Computed values

MnO<sub>8</sub>Sc<sub>2</sub>Te in Cmmm
functional: r2SCAN+U
stiffness matrix element C<sub>11</sub>: 489 GPa
stiffness matrix element C<sub>12</sub>: 20.2 GPa
stiffness matrix element C<sub>13</sub>: 161 GPa
stiffness matrix element C<sub>22</sub>: 315 GPa
stiffness matrix element C<sub>23</sub>: 87.4 GPa
stiffness matrix element C<sub>33</sub>: 409 GPa

S<sub>2</sub>Sc<sub>4</sub>Zn in Cmcm
functional: DFT-r2SCAN
stiffness matrix element C<sub>11</sub>: 152 GPa
stiffness matrix element C<sub>12</sub>: 72.3 GPa
stiffness matrix element C<sub>13</sub>: 43.2 GPa
stiffness matrix element C<sub>22</sub>: 128 GPa
stiffness matrix element C<sub>23</sub>: 58.6 GPa
stiffness matrix element C<sub>33</sub>: 163 GPa

SSe<sub>4</sub>Sn<sub>5</sub> in I4/mmm
functional: r2SCAN+rVV10
stiffness matrix element C<sub>11</sub>: 98.0 GPa
stiffness matrix element C<sub>12</sub>: 59.5 GPa
stiffness matrix element C<sub>13</sub>: 11.5 GPa
stiffness matrix element C<sub>33</sub>: 146 GPa
stiffness matrix element C<sub>44</sub>: 18.3 GPa
stiffness matrix element C<sub>66</sub>: 67.4 GPa

C<sub>4</sub>HgMnN<sub>4</sub>S<sub>4</sub> in I-4
functional: DFT-r2SCAN
stiffness matrix element C<sub>11</sub>: 27.7 GPa
stiffness matrix element C<sub>12</sub>: 7.2 GPa
stiffness matrix element C<sub>13</sub>: 6.7 GPa
stiffness matrix element C<sub>33</sub>: 6.2 GPa
stiffness matrix element C<sub>44</sub>: 4.9 GPa
stiffness matrix element C<sub>66</sub>: 2.8 GPa